DFT results

Q: What does PET-OMAD-S (machine-learned potential) give for cubic ordered TiPtSi₀.₂₅Ge₀.₇₅ (P4̄3m)?
A: The Hill-averaged shear modulus G_H is 61.26 GPa, the modulus of elasticity (Hill average) is 162.8 GPa, the highest zone-center phonon frequency of the computed cell is 342.3 cm^-1, the ΔH_mix relative to TiPtGe (F4̄3m) and TiPtSi (F4̄3m) is -0.809 meV/atom, the VRH Poisson's ratio is 0.329 and the longitudinal wave velocity of the polycrystalline aggregate is 4.941 km/s.

Task: estimate the PET-OMAD-S (machine-learned potential) result for orthorhombic AgAl₃ (Cmcm).
Answer: Hill-averaged shear modulus G_H 30.71 GPa, modulus of elasticity (Hill average) 82.62 GPa, VRH Poisson's ratio 0.345, longitudinal wave velocity of the polycrystalline aggregate 5.190 km/s, isotropic aggregate V_S 2.523 km/s and Debye temperature from elastic wave velocities 333.2 K

Task: estimate the PET-OMat-S (machine-learned potential) result for tetragonal Mg₃SnTe₄ (P4/mmm).
Answer: Hill-averaged shear modulus G_H 27.67 GPa, modulus of elasticity (Hill average) 68.76 GPa, C11 77.98 GPa, C12 35.13 GPa, C13 19.74 GPa and C33 95.18 GPa

Q: What does SevenNet-l3i5 (machine-learned potential) give for rhombohedral Sc₂ZnGeO₆ (R3)?
A: The Hill-averaged shear modulus G_H is 65.72 GPa, the modulus of elasticity (Hill average) is 165.5 GPa, the C11 is 284.2 GPa, the C12 is 124.8 GPa, the C13 is 55.30 GPa and the C33 is 119.9 GPa.

Q: What does DFT-PBEsol give for monoclinic ordered Cd₀.₅Hg₀.₅Te₀.₅Se₀.₅ (Cm)?
A: The Hill-averaged shear modulus G_H is 14.23 GPa, the modulus of elasticity (Hill average) is 38.70 GPa, the VRH Poisson's ratio is 0.360, the longitudinal wave velocity of the polycrystalline aggregate is 3.072 km/s, the isotropic aggregate V_S is 1.436 km/s and the Debye temperature from elastic wave velocities is 152.8 K.

Task: estimate the DFT-PBEsol result for GaScInN3 (P2/m).
Answer: Hill-averaged shear modulus G_H 99.29 GPa, modulus of elasticity (Hill average) 246.2 GPa, VRH Poisson's ratio 0.240, longitudinal wave velocity of the polycrystalline aggregate 6.558 km/s, isotropic aggregate V_S 3.837 km/s and Debye temperature from elastic wave velocities 567.1 K

Q: What does MACE-MPA-0 (machine-learned potential) give for trigonal ordered Sr₀.₅Ca₀.₅ZnSi (P3̄m1)?
A: The Hill-averaged shear modulus G_H is 31.94 GPa, the modulus of elasticity (Hill average) is 77.43 GPa, the C11 is 121.4 GPa, the C12 is 25.38 GPa, the C13 is 30.03 GPa and the C33 is 41.44 GPa.

Q: What does SevenNet-0+D3(BJ) (machine-learned potential) give for rhombohedral ThOHCl (R3̄m)?
A: The Hill-averaged shear modulus G_H is 21.35 GPa, the modulus of elasticity (Hill average) is 55.42 GPa, the C11 is 171.7 GPa, the C12 is 59.29 GPa, the C13 is 8.02 GPa and the C33 is 38.95 GPa.

Q: What does SevenNet-0 (machine-learned potential) give for trigonal K₄SeSO₆ (P3m1)?
A: The Hill-averaged shear modulus G_H is 5.21 GPa, the modulus of elasticity (Hill average) is 14.61 GPa, the highest zone-center phonon frequency of the computed cell is 895.0 cm^-1, the VRH Poisson's ratio is 0.401, the longitudinal wave velocity of the polycrystalline aggregate is 3.509 km/s and the isotropic aggregate V_S is 1.424 km/s.

Task: estimate the rev-vdW-DF2 result for cubic TiRuIrAl (F4̄3m).
Answer: Hill-averaged shear modulus G_H 139.1 GPa, modulus of elasticity (Hill average) 348.4 GPa, C11 424.8 GPa, C12 139.1 GPa and C44 136.7 GPa

Task: estimate the MACE-MPA-0 (machine-learned potential) result for monoclinic CsRb₂Ir₃Te₆ (Cm).
Answer: Hill-averaged shear modulus G_H 22.71 GPa, modulus of elasticity (Hill average) 58.36 GPa, VRH Poisson's ratio 0.285, longitudinal wave velocity of the polycrystalline aggregate 3.179 km/s, isotropic aggregate V_S 1.743 km/s and Debye temperature from elastic wave velocities 185.2 K

Task: estimate the PET-OMAD-S (machine-learned potential) result for hexagonal MgCuP (P6̄2m).
Answer: Hill-averaged shear modulus G_H 57.18 GPa, modulus of elasticity (Hill average) 143.7 GPa, C11 184.9 GPa, C12 57.49 GPa, C13 51.65 GPa and C33 195.7 GPa

Task: estimate the PET-MAD-S 1.6 (machine-learned potential) result for Mg3HgS3Se (Cm).
Answer: Hill-averaged shear modulus G_H 18.37 GPa, modulus of elasticity (Hill average) 49.53 GPa, VRH Poisson's ratio 0.348, longitudinal wave velocity of the polycrystalline aggregate 4.546 km/s, isotropic aggregate V_S 2.195 km/s and Debye temperature from elastic wave velocities 253.2 K

Q: What does PET-OMat-S (machine-learned potential) give for trigonal Pd₃AgCu₂ (P3̄m1)?
A: The Hill-averaged shear modulus G_H is 50.89 GPa, the modulus of elasticity (Hill average) is 136.1 GPa, the C11 is 220.2 GPa, the C12 is 100.8 GPa, the C13 is 93.44 GPa and the C33 is 238.4 GPa.

Task: estimate the DFT-HSE06 result for tetragonal Fr₂CuF₅ (P4/mmm).
Answer: Hill-averaged shear modulus G_H 13.24 GPa, modulus of elasticity (Hill average) 33.50 GPa, C11 40.40 GPa, C12 6.57 GPa, C13 14.98 GPa and C33 72.33 GPa

Q: What does SevenNet-0 (machine-learned potential) give for tetragonal Y₅In (P4/mmm)?
A: The Hill-averaged shear modulus G_H is 5.77 GPa, the modulus of elasticity (Hill average) is 16.59 GPa, the C11 is 51.45 GPa, the C12 is 43.80 GPa, the C13 is 39.83 GPa and the C33 is 47.83 GPa.

Task: estimate the DFT-PBEsol result for RbBaP (F-43m).
Answer: Hill-averaged shear modulus G_H 10.02 GPa, modulus of elasticity (Hill average) 26.47 GPa, C11 46.47 GPa, C12 13.69 GPa and C44 7.13 GPa

Q: What does rigid-ion Morse (force field) give for monoclinic Mg₄ZrSnO₈ (P2/m)?
A: The Hill-averaged shear modulus G_H is 71.34 GPa, the modulus of elasticity (Hill average) is 183.7 GPa, the highest zone-center phonon frequency of the computed cell is 832.6 cm^-1, the ΔH_mix relative to Mg₂ZrO₄ (Pbam) and Mg₂SnO₄ (Pbam) is 1.042 meV/atom, the VRH Poisson's ratio is 0.287 and the longitudinal wave velocity of the polycrystalline aggregate is 7.264 km/s.

Q: What does DFT-PBEsol give for RbPtF6 (R-3m)?
A: The Hill-averaged shear modulus G_H is 6.43 GPa, the modulus of elasticity (Hill average) is 16.95 GPa, the VRH Poisson's ratio is 0.318, the longitudinal wave velocity of the polycrystalline aggregate is 2.206 km/s, the isotropic aggregate V_S is 1.140 km/s and the Debye temperature from elastic wave velocities is 149.1 K.

Q: What does PET-OMat-S (machine-learned potential) give for monoclinic Ba₂Ca₂AgAu₃Bi₄ (Cm)?
A: The Hill-averaged shear modulus G_H is 19.44 GPa, the modulus of elasticity (Hill average) is 49.96 GPa, the highest zone-center phonon frequency of the computed cell is 161.0 cm^-1, the ΔH_mix relative to BaCaAu₂Bi₂ (P3̄m1) and BaCaAg₂Bi₂ (P3̄m1) is -0.672 meV/atom, the VRH Poisson's ratio is 0.285 and the longitudinal wave velocity of the polycrystalline aggregate is 2.738 km/s.

Task: estimate the vdW-DF2 result for trigonal ordered Mg₀.₂₅Zn₀.₇₅Se₀.₅Te₀.₅ (P3m1).
Answer: Hill-averaged shear modulus G_H 17.52 GPa, modulus of elasticity (Hill average) 45.50 GPa, C11 61.32 GPa, C12 27.49 GPa and C13 20.81 GPa

Task: estimate the PET-OMAD-S (machine-learned potential) result for trigonal MoTaNb₂C₂ (P3m1).
Answer: Hill-averaged shear modulus G_H 81.61 GPa, modulus of elasticity (Hill average) 217.7 GPa, C11 397.9 GPa, C12 115.5 GPa, C13 140.6 GPa and C33 378.7 GPa

Task: estimate the PET-OMat-S (machine-learned potential) result for AuPd2Sn (P3m1).
Answer: Hill-averaged shear modulus G_H 7.92 GPa, modulus of elasticity (Hill average) 23.11 GPa, C11 93.91 GPa, C12 90.15 GPa, C13 112.0 GPa and C33 162.6 GPa

Q: What does MACE-MPA-0 (machine-learned potential) give for cubic NaMgSb (F4̄3m)?
A: The Hill-averaged shear modulus G_H is 16.42 GPa, the modulus of elasticity (Hill average) is 43.42 GPa, the C11 is 63.34 GPa, the C12 is 29.51 GPa, the C44 is 16.09 GPa and the VRH Poisson's ratio is 0.323.

Task: estimate the PET-MAD-S 1.6 (machine-learned potential) result for SrAu2MgSn (I-4m2).
Answer: Hill-averaged shear modulus G_H 21.13 GPa, modulus of elasticity (Hill average) 57.33 GPa, C11 89.55 GPa, C12 43.79 GPa, C13 61.74 GPa and C33 90.49 GPa

Q: What does MACE-MPA-0 (machine-learned potential) give for DyAg3Ga2 (P6/mmm)?
A: The Hill-averaged shear modulus G_H is 30.40 GPa, the modulus of elasticity (Hill average) is 80.33 GPa, the C11 is 116.2 GPa, the C12 is 56.97 GPa, the C13 is 51.04 GPa and the C33 is 124.5 GPa.

Task: estimate the PET-OMat-S (machine-learned potential) result for hexagonal Au₃Cu₂In (P6̄m2).
Answer: Hill-averaged shear modulus G_H 18.16 GPa, modulus of elasticity (Hill average) 51.52 GPa, C11 109.9 GPa, C12 94.08 GPa, C13 99.53 GPa and C33 163.2 GPa

Q: What does DFT-PBEsol give for rhombohedral Hg₄Zn₃Se₂Te₅ (R3m)?
A: The Hill-averaged shear modulus G_H is 16.73 GPa, the modulus of elasticity (Hill average) is 44.85 GPa, the C11 is 70.45 GPa, the C12 is 34.26 GPa, the C13 is 32.16 GPa and the C33 is 84.15 GPa.

Task: estimate the PET-MAD-S 1.6 (machine-learned potential) result for trigonal ordered HgS₀.₆₂₅Te₀.₃₇₅ (P3m1).
Answer: Hill-averaged shear modulus G_H 13.74 GPa, modulus of elasticity (Hill average) 37.52 GPa, C11 65.70 GPa, C12 38.21 GPa, C13 32.67 GPa and C33 79.53 GPa

Q: What does PET-OMat-S (machine-learned potential) give for SrCuSn (P4/nmm)?
A: The Hill-averaged shear modulus G_H is 19.14 GPa, the modulus of elasticity (Hill average) is 49.90 GPa, the C11 is 79.28 GPa, the C12 is 22.53 GPa, the C13 is 28.92 GPa and the C33 is 62.36 GPa.

Q: What does GAM give for orthorhombic HgZn₂Te₃ (Imm2)?
A: The Hill-averaged shear modulus G_H is 16.89 GPa, the modulus of elasticity (Hill average) is 42.95 GPa, the VRH Poisson's ratio is 0.271, the longitudinal wave velocity of the polycrystalline aggregate is 3.037 km/s and the isotropic aggregate V_S is 1.701 km/s.

Task: estimate the MACE-MPA-0 (machine-learned potential) result for orthorhombic CuInNO (Pmc2₁).
Answer: Hill-averaged shear modulus G_H 23.08 GPa, modulus of elasticity (Hill average) 64.12 GPa, VRH Poisson's ratio 0.389, longitudinal wave velocity of the polycrystalline aggregate 4.519 km/s, isotropic aggregate V_S 1.924 km/s and Debye temperature from elastic wave velocities 269.5 K